TlNaO₂ (R3̄m), Cd_{Tl} center, on 1 of 7 sublattice sites by DFT-PBE -> net spin magnetic moment per cell 1 μ_B, largest local magnetic moment (spin contribution) 0.137 μ_B
MnNaSb (P4/nmm), Sb_{Na}⁰ center, pure-element reservoirs, 24-atom supercell by SevenNet-0 (machine-learned potential) -> energy of formation 0.59 eV
PtLaGe(110) slab (I4₁md), t_film = 4.6 Å by DFT-PBE -> nearest-neighbor distance averaged over all atoms 2.592 Å, z_max − z_min of the slab's atomic positions 2.962 Å, shortest interatomic distance 2.413 Å
CrW₂NbP₂ (P4mm) by PET-OMat-S (machine-learned potential) -> wavenumber of the lowest-lying optical phonon at the Brillouin zone centre (negative if imaginary) 100.8 cm⁻¹